{"compound": "AgInS2", "space_group": "Pmm2", "method": "PBE", "remark": "doubtful: it includes the strain energy of another functional's geometry", "energy relative to the I-42d order [meV/atom]": 9.921}